First-principles data

Formula; Symmetry; System; Method; Remark; Result; expt.
TaFe4Zn; F-43m; neutral N interstitial, 24-atom cell, from the pure elements; r²SCAN+rVV10; -; ΔE_f 1.12 eV; -
CoMnGe; Cmcm; -; r2SCAN; -; "length of lattice vector a 4.067 angstrom; lattice parameter b 7.045 angstrom; c-axis lattice parameter 5.332 angstrom; crystal density 8.108 g/cm3; mean distance to the closest neighbouring atom 2.454 angstrom; mean interatomic distance between manganese and its 14 nearest neighbouring atoms 2.695 angstrom"; -
Hf2PtSe4Te2; Cm; -; r²SCAN+D3(BJ); -; E_form -0.98 eV atom⁻¹; -
W5Mo3; Pmm2; -; HSEsol; -; density of states N(E) averaged over approximately E_F ± 0.4 eV 0.373 states/eV per atom; -
Al2Ti8CN3O2; Cm; -; r2SCAN; -; average volume per atom 11.5 Å3/atom; -
Hg2ZnSeTe2; C2; -; r2SCAN; -; electron effective mass m* 0.38 m_e; -
Cs4Tl2Rh2BrCl11; Pm; close pair; r²SCAN+SOC; doubtful: it includes the strain energy of another functional's geometry; defect pairing energy (negative when pairing is favourable) -0.004 eV; -
D03 triiron aluminide; -; Au replacing Al (Au_Al), 1 out of 8; PBEsol+DMFT; -; "largest local d moment surviving at long times in the paramagnet 2.333 Bohr magnetons; largest instantaneous d-shell moment m_inst 2.625 Bohr magnetons"; -
Sc6Y2SbAs7; Imm2; -; r2SCAN; -; mean interatomic distance between arsenic and its 6 nearest neighbouring atoms 2.805 angstrom; -
trirutile-type nickel tantalate; -; Rh replacing Ni (Rh_Ni), 1 out of 4; PBEsol+DMFT; -; "largest local d moment surviving at long times in the paramagnet 1.871 Bohr magnetons; largest instantaneous d-shell moment m_inst 1.912 Bohr magnetons"; -
SbBrCl3; P1; neutral Cl vacancy (V_Cl) (site 4 of 6), supercell size: 30 atoms, reference: pure elements; HSE06+D3(BJ); doubtful: it includes the strain energy of another functional's geometry; ΔE_f 1.38 eV; -
V2Cl3Br3; P-62m; Ti replacing vanadium (Ti_V), with 25% titanium; r²SCAN+rVV10; -; "density of states N(E) averaged over approximately E_F ± 0.4 eV 0.402 states/eV per atom; spin polarization near the Fermi level 97.83 %; total magnetic moment per cell 7 Bohr magnetons; maximum local spin moment 2.117 Bohr magnetons"; -
Pt4S4Se3Te; P3m1; neutral S vacancy (V_S) (site 4 of 4), 36 atoms/cell; optB88-vdW; -; density of states N(E) averaged over approximately E_F ± 0.4 eV 0.237 states/eV per atom; -
Sn4Au2Pd(010); C2/m; t_film = 10.4 Å; HSE12s; -; vacuum work function 4.53 eV; -
La5Pb3Sb; P63/mcm; neutral La vacancy (7-fold site), 36-atom cell, from the pure elements; PET-OMAD-S (machine-learned potential); -; ΔE_f 2.18 eV; -
Hf5C4N; I4/m; -; PBEsol; -; E_form -1.23 eV atom⁻¹; -
GdSeO3Cl; Pnma; (010) surface, 7.0 Å film; r2SCAN; -; electron affinity 3.21 eV; -
Sn4S6SeTe; P3m1; Al replacing Sn (Al_Sn) (site 4 of 4), 1 out of 16; HSE06+D3(BJ); -; density of states N(E) averaged over approximately E_F ± 0.4 eV 0.103 states/eV per atom; -
AlCuRhTi; F-43m; Ga replacing Al (Ga_Al), 1 out of 8; rev-vdW-DF2; -; density of states N(E) averaged over approximately E_F ± 0.4 eV 0.703 states/eV per atom; -
Pd4AuZn5; P4/mmm; (110) surface, 4.1 Å film; r²SCAN+rVV10+SOC; -; vacuum work function 4.66 eV; -
AlGa5P4As2; Cm; -; r2SCAN; -; E_form -0.53 eV atom⁻¹; -
Cu4AgNiCo6; Cm; -; EAM (force field); -; "polycrystalline transverse sound velocity 2.335 km/s; Θ_D (elastic) 341.2 K"; -
Ca3Zn2Si4; C2/m; (010) surface, 4.1 Å film; PBEsol; -; vacuum work function 3.75 eV; -
cinnabar-type mercury selenide; -; Mo replacing Hg (Mo_Hg), 1 out of 12; HSE06; doubtful: the moment doesn't fit the electron count, so bands are partly filled on this k-mesh; "computed max. energy gap near E_F 0.963 eV; computed gap between the highest occupied and lowest unoccupied levels 0.000 eV; total magnetic moment per cell 2.5 Bohr magnetons; maximum local spin moment 2.351 Bohr magnetons"; undoped HgSe (F-43m): band gap 0.0 eV (zero-gap material)
IrAl6Si2; P-62m; -; PBEsol; without LO-TO splitting; highest optical phonon frequency at Γ 374 cm^-1; -
ZnZr2C; Cmcm; -; r2SCAN; -; "length of lattice vector a 3.312 angstrom; lattice parameter b 17.28 angstrom; c-axis lattice parameter 4.575 angstrom; crystal density 6.591 g/cm3; mean distance to the closest neighbouring atom 2.383 angstrom; minimum interatomic distance 2.276 angstrom"; -
OsBeSi; I4mm; -; r2SCAN; -; "computed max. energy gap near E_F 0.668 eV; computed gap between the highest occupied and lowest unoccupied levels 0.668 eV"; -
Ag2Ta3(110); I4/mmm; t_film = 9.5 Å; r²SCAN-L; doubtful: it includes the strain energy of another functional's geometry; γ_surf 1.83 J/m^2; -
Sn3Au6In2Sr4Ge5; Fmm2; -; r2SCAN; -; average volume per atom 23.5 Å3/atom; -
Al2Ga5ScN8; Cm; Fe replacing Ga (Fe_Ga) (site 5 of 5), 1 out of 10; PBEsol; -; "total magnetic moment per cell 5 Bohr magnetons; maximum local spin moment 3.553 Bohr magnetons"; -
Rh4Pt5; I4/mmm; -; mBEEF; -; average volume per atom 14.1 Å3/atom; -
Ga2ZnTi5; C2/m; Hg replacing Zn (Hg_Zn), 1 out of 4; LDA; -; density of states N(E) averaged over approximately E_F ± 0.4 eV 1.006 states/eV per atom; -